First-principles data

a 3C-SiC crystal (F-43m) with 1.8×10²¹ indium atoms per cubic centimeter incorporated on 3.7% of its carbon sites (neutral dopants in a periodic supercell, undoped r2SCAN lattice parameters, without SOC) was studied in TASK on r2SCAN geometries (remark: not checked against measurements), where its computed mean energy of the second-lowest majority-spin impurity band in the gap (above the valence band edge) equals 2.02 eV, its computed bottom of the second-lowest majority-spin impurity band in the gap (above the valence band edge) equals 1.63 eV, its computed top of the second-lowest majority-spin impurity band in the gap (above the valence band edge) equals 2.41 eV, its filling of the second-lowest majority-spin impurity band in the gap equals 91 %, its share on In of the second-lowest majority-spin impurity band in the gap equals 31 % and its weight of the second-lowest majority-spin in-gap impurity band on the atoms neighboring In equals 25 %.
3C-SiC (F-43m) with Ga on 3.12% of the C sites (1.5×10²¹ cm⁻³) (periodic array of neutral dopants, at the undoped r2SCAN lattice, no spin-orbit coupling) was studied in r²SCAN (remark: not checked against measurements; the valence band edge is ill-defined), where its computed mean energy of the second-lowest majority-spin impurity band in the gap (above the valence band edge) equals 0.85 eV, its computed bottom of the second-lowest majority-spin impurity band in the gap (above the valence band edge) equals 0.72 eV, its computed top of the second-lowest majority-spin impurity band in the gap (above the valence band edge) equals 1.04 eV, its filling of the second-lowest majority-spin impurity band in the gap equals 100 %, its share on Ga of the second-lowest majority-spin impurity band in the gap equals 29 % and its weight of the second-lowest majority-spin in-gap impurity band on the atoms neighboring Ga equals 23 %.